Calculated properties

Formula & Symmetry & Case & Theory & Remark & Result \\
\hline
reaction Ti(CH$_3$)Cl$_3$(g) + SiH$_3$N(CH$_3$)$_2$(g) → Ti(N(CH$_3$)$_2$)Cl$_3$(g) + SiH$_3$CH$_3$(g) (ligand exchange) & - & - & r2SCAN-D4//ωB97X-D3(BJ) & not checked against measurements & activation enthalpy at 298 K (from separated reactants, singlet path) 51.4 kJ/mol \\
β-phase Ga$_2$O$_3$($\bar{2}$01) with an amorphous Al$_2$O$_3$ overlayer & - & O atom (bonded to 3 Al at 1.75 to 1.89 Å; 4.4 Å from the defect's centre; 1.0 Å into the amorphous Al2O3 from the interface) at an O vacancy (charge +2; 1.0 Å into the amorphous Al2O3 from the interface) in a stack & PBEsol ΔSCF on HSE06 geometries & atoms' shifts narrowly missed their lab check; one small model of the interface; the glass has partly ordered & core-level O 1s binding-energy shift (relative to the same atom without the defect) 1.35 eV; initial-state part of the O 1s shift (relative to the same atom without the defect) 0.98 eV; final-state (screening) part of the O 1s shift (relative to the same atom without the defect) 0.37 eV \\
a-InZnO (In:Zn = 5:1) & - & In atom (bonded to 5 O; to 6 O without the defect; 2.38 Å from the defect) at an O vacancy (charge +2; the missing O was bonded to 3 In; nearest metals In at 2.3 Å, In at 2.4 Å, In at 2.4 Å, In at 3.2 Å and In at 3.5 Å) & HSE06 on r2SCAN geometries & such values missed their lab check, which had only other elements; a learned potential made the glass & quadrupole coupling C_Q of ¹¹⁵In 234 MHz \\
monoclinic zirconium dioxide & P2$_1$/c, #14 & complex formed by a substitutional Ta impurity at the Zr site and the H interstitial, charge +1, spin 1/2, about C1 symmetry, nucleus: Zr with 7 O at 2.05 to 2.26 Å, 3.54 Å from the atom with the most spin & HSE06 & hardly checked against measurements for such a metal; this charge is never the stable one; the isotropic part lacks core polarization & axial ⁹¹Zr hyperfine coupling b (A∥ = a + 2b) 0.52 MHz \\
V_Ga-H complex near the interface of Si$_3$N$_4$ on polar Al$_{0.25}$Ga$_{0.75}$N faces & - & in Al$_{0.25}$Ga$_{0.75}$N, 3.2 Å from the metal-polar Al$_{0.25}$Ga$_{0.75}$N(0001)/Si$_3$N$_4$ interface (no. 1) & HSE06 & one site in one model; this method missed its lab check & transition level above valence band of Al0.25Ga0.75N (0/-1) 1.46 eV; transition level above valence band of Al0.25Ga0.75N (-1/-2) 1.93 eV \\
polar orthorhombic (Pca21) Hf$_{0.75}$Zr$_{0.25}$O$_2$ with Sc on 6.25% of the cation sites and compensating vacancies on 1.56% of the O sites & - & fully relaxed at zero stress, one Hf$_{23}$Zr$_7$Sc$_2$O$_{63}$ special quasirandom structure, uniform switching path that exchanges the polar and spacer layers & PBEsol & the same calculation in r2SCAN+rVV10 missed its lab check; another path to the same state is lower; real films switch at far lower fields & intrinsic coercive field from the path's steepest slope (forward) 17.2 MV/cm; intrinsic coercive field from the path's steepest slope (backward) 15.6 MV/cm \\
short-circuited TaN(111)/Pca2_1-Hf$_{0.5}$Zr$_{0.5}$O$_2$(001)/TaN(111) heterostructure with each electrode terminated by its Ta plane & - & 8 cation planes thick, ordered alloy, rock-salt TaN strained to fit the film, abrupt single-domain model, polarization counted from cubic fluorite, with 1 O removed for each outermost cation at its top interface & TASK on r2SCAN+rVV10 geometries & not checked against measurements; an electrode reconstructed & difference between the polarities in the two interfaces' mean electron barrier (polarized up minus down) -1.12 eV \\
second intermediate in the aqueous cleavage of the Ge-O bond of Ge(OH)3-OSiH3 (a cluster model of SiGe's oxide) by HF & - & 4 further explicit waters, etchant at 1 mol/L, associative path; at this point: adduct & B3LYP-D4/C-PCM & - & Ge-O distance (bond to the leaving group) 2.008 Å; Ge-F distance (new bond) 1.838 Å; angle between the new bond and the bond to the leaving group 177 degrees \\
InGaZnO$_4$ in the amorphous state & - & O atom (of a hydroxyl; neighbours Ga at 1.88 Å (which has 4 O), In at 2.23 Å (6 O); H at 0.992 Å; 0.99 Å from the defect) at interstitial H (charge +1; as a hydroxyl; nearest metals Ga at 2.5 Å, Ga at 2.5 Å, In at 2.8 Å, In at 2.8 Å and Ga at 3.2 Å) & r2SCAN with a full core hole & such values missed their lab check; a learned potential made the glass; includes a lasting rearrangement of the glass & shift of the onset of the O K-edge absorption (relative to the same atom without the defect) 1.91 eV; shift of the centroid of the O K-edge absorption (relative to the same atom without the defect) 1.19 eV \\
a free-standing (101) film of 8 cation layers cut from polar orthorhombic (Pca21) Hf0.5Zr0.5O2 & - & polar axis c, Hf and Zr in alternate planes, with 2 × (O replaced by 2 F) on each face per 37 Å² cell & one-shot HSE06 on r2SCAN+rVV10 orbitals and geometries & not checked against measurements; it may have no barrier to the lower form; only metastable; the k-mesh can miss a band edge & electron affinity (polarization's positive face) 3.98 eV \\
anatase titania & I4$_1$/amd, #141 & substitutional Cr impurity at the Ti site, charge 0, spin 1, about C2v symmetry, nucleus: Cr with 6 O at 1.77 to 2.06 Å, part of the defect and with the most spin & HSE06 & not checked against measurements & quadrupole coupling eQVzz/h of ⁵³Cr 26.9 MHz; field-gradient asymmetry η 0.19 \\
PbTiO$_3$ perovskite & - & (111)-oriented film under +2% biaxial strain, space group Cm & PBEsol & not checked against measurements & computed band gap 1.9 eV \\
InAlP2 & P-4m2 & F on P's site & DD-RSH-CAM & - & distance from the F atom to its nearest neighbour, Al (charge +2) 1.69 Å; displacement of the F atom from the lattice site (charge +2) 0.79 Å; distance from the F atom to its nearest neighbour, Al (charge 0) 1.89 Å; displacement of the F atom from the lattice site (charge 0) 1.17 Å; distance from the F atom to its nearest neighbour, Al (charge -2) 1.69 Å; displacement of the F atom from the lattice site (charge -2) 1.14 Å \\
amorphous oxide with a metal composition of In:Ga:Zn = 2:1:1 & - & O atom (bonded to 2 In, 1 Ga and 1 Zn; 2.72 Å from the defect) at an O vacancy with one H 2.6 Å away (charge -1; as H on metal; the missing O was bonded to 2 In and 2 Zn; the metals nearest to the vacant site are Zn at 1.6 Å, In at 1.9 Å, In at 2.1 Å, Zn at 2.5 Å and Zn at 3.5 Å) & r2SCAN & not checked against measurements; a learned potential made the glass; metals trap two of the electrons, and in HSE06 such forms are almost never as stable as charge +1; without the cell's charged background, about 0.2 eV higher per unit of positive charge; with the core hole its sign may differ & initial-state O 1s binding-energy shift (relative to its element's mean in the defect-free film) 0.22 eV; initial-state O 1s binding-energy shift (relative to the same atom without the defect) -0.17 eV \\
a single Ru adatom at a B step (with a triangular microfacet), with Ta in every third site of its edge, of Ru(0001) & - & - & transition-state theory on RPBE with PBEsol's prefactor & the same calculation in r2SCAN+rVV10 missed its lab check on barriers; the added element's arrangement is assumed; the prefactor is assumed, and may be tenfold off & rate per path of descending the step by exchange (25 °C) 36 s⁻¹; rate per path of descending the step by exchange (100 °C) 5900 s⁻¹; rate per path of descending the step by exchange (250 °C) 2e+06 s⁻¹; rate per path of descending the step by exchange (400 °C) 5e+07 s⁻¹ \\
amorphous oxide with a metal composition of In:Ga:Zn = 1:2:1 & - & In atom (bonded to 6 O; 3.28 Å from the defect) at an O vacancy with one H 3.9 Å away (charge -1; as H on metal; the missing O was bonded to 1 In, 2 Ga and 1 Zn; the metals nearest to the vacant site are Ga at 1.8 Å, In at 2.0 Å, In at 2.2 Å, Zn at 2.5 Å and In at 3.2 Å) & r2SCAN & not checked against measurements; a learned potential made the glass; the structure isn't a minimum in HSE06; metals trap two of the electrons, and in HSE06 such forms are almost never as stable as charge +1; without the cell's charged background, about 0.2 eV higher per unit of positive charge; with the core hole its sign may differ & initial-state In 1s binding-energy shift (relative to its element's mean in the defect-free film) -0.27 eV; initial-state In 1s binding-energy shift (relative to the same atom without the defect) -0.10 eV \\
aqueous Si–N bond cleavage in Si(NHSiH$_3$)F$_2$-NHSiH$_3$ (Si3N4 cluster model) by H2O with the assistance of NH$_3$ & - & 3 additional explicit water molecules, 1 M etchant, associative mechanism & ωB97M-V/C-PCM//B3LYP-D4 & this method missed its lab check & Gibbs energy of the product complex relative to the separated reactants (25 °C) -39.4 kJ/mol \\
H-decorated Σ19 (331)[1$\bar{1}$0] symmetric tilt GB in face-centred cubic Cu & - & interstitially segregated, 3.59 solute atoms per square nanometre & r2SCAN & - & shortest H-Cu distance 1.78 Å; Bader charge of the H solute -0.30 e; expansion normal to the boundary, relative to the clean one 0.10 Å \\
balanced reaction MoI$_4$(g) + 10/3 SiH$_3$N(CH$_3$)$_2$(g) → MoSi$_2$(s) + 4/3 SiI$_3$N(CH$_3$)$_2$(g) + 2 CH$_3$NCH$_2$(g) + 6 H$_2$(g) & - & - & CCSD(T) with measured sublimation enthalpies and rev-vdW-DF2's formation energy of the solid & - & reaction enthalpy at 298 K -2.22 eV \\
aluminum nitride (AlN) & - & substitutional Pd impurity at the Al site, charge -2, spin 1/2, about Cs symmetry, nucleus: Al with 4 N at 1.82 to 1.91 Å, 3.11 Å from the atom with the most spin, mean of 2 alike & PBEsol on HSE06 geometries & - & quadrupole coupling eQVzz/h of ²⁷Al -5.22 MHz; net spin on the atom (in its Voronoi cell) 0.009 electrons \\
gas-phase reaction LaCp2(nPr) → LaCp2 + nPr & - & - & a collision-limit estimate on r2SCAN-D4//PBE0-D3(BJ) & not checked against measurements & log10 of an upper bound on the high-pressure rate constant in s⁻¹ (200 °C) -5.8; log10 of an upper bound on the high-pressure rate constant in s⁻¹ (300 °C) -1.2; log10 of an upper bound on the high-pressure rate constant in s⁻¹ (400 °C) 2.0 \\
gaseous MgCp(vinyl) & - & name: (cyclopentadienyl)(vinyl)magnesium & B2GP-PLYP-D3(BJ)//ωB97X-D3(BJ) & not checked against measurements; the ion is at best metastable & adiabatic electron affinity -0.08 eV; anion vertical detachment energy 0.46 eV \\
clean (110) surface of tungsten & - & Al atom (in AlCl2; bonded to 2 Cl, and to 4 W of the surface) of the adsorbed product of the step AlCl3 → AlCl2* + Cl*, surface coverage 0.88 nm⁻² & RPBE ΔSCF on r2SCAN+rVV10 geometries & its lab check passed, but had no case like this; its calibration, in a metal, may not carry over; the product may have lower forms & core-level Al 2p3/2 binding energy (from the Fermi level, calibrated to one measured line) 73.00 eV \\
gaseous Ru(C2H5)Cl(CO)3 & - & - & ωB97X-D3(BJ) & - & dipole moment 4.21 D \\